Simulation summary

According to PBEsol on HSE06+D3(BJ) geometries, the mean line of the regular Hf atoms inside the amorphous HfO2 in a stack of a-HfO2/1L-WSe2 heterostructure (remark: one small model of the interface; the frozen core made Hf's shifts 21% too large in test molecules) has a SD of the initial-state Hf 4f CLS over atomic sites of 0.28 eV.
According to PBEsol on r²SCAN geometries, the mean line of the regular Hf atoms 3 to 5.5 Å from the metal in the orthorhombic Hf0.5Zr0.5O2 in a stack of o-Hf0.5Zr0.5O2 layer with TiN(111) contacts on both sides and a surplus of 5.6 O atoms per nm² (remark: one small model of the interface; the oxide has a head-to-head domain wall; the frozen core made Hf's shifts 21% too large in test molecules) has a SD of the initial-state Hf 4f CLS over atomic sites of 0.11 eV.